Computed values

[RPBE] HCl adsorbed on bare Nb(110), coverage 0.81 per nm², intact (remark: the same calculation in r2SCAN+rVV10 missed its lab check; at best metastable, as a reacted form is lower in r2SCAN+rVV10): adsorption energy (negative if bound) = -0.06 eV